First-principles data

## scandium monogermanide (space group #63), axes c < a < b
PBEsol + Boltzmann transport with electron-phonon scattering results
remark: the same calculation in r2SCAN missed its lab check
ρa(295 K), phonon-limited: 55.3 μΩ-cm
phonon-limited electrical resistivity along b at 295 K: 29.5 μΩ-cm
electrical resistivity due to phonon scattering at 295 K, current along c: 9.93 μΩ-cm
phonon-limited electrical resistivity at 295 K from the direction-averaged conductivity: 19.7 μΩ-cm
phonon-limited electron mean free path at 295 K, calculated as ρλ divided by the phonon-limited resistivity: 8.54 nm